Simulation summary

crystal & symmetry & theory & remark & E$_{form}$ [eV atom⁻¹] \\
\hline
GeCSi10 & Cm & DFT (PBEsol) & - & 0.16 \\
Ca$_4$Zr$_4$S$_{11}$O & P1, triclinic & DFT (PBE) & - & -1.86 \\
FeCoB2 & Pmc21 & DFT (PBEsol) & - & -0.45 \\
Cd5SSe4 & Imm2 & r2SCAN+D3(BJ)-ATM & doubtful: it includes the strain energy of another functional's geometry & -0.76 \\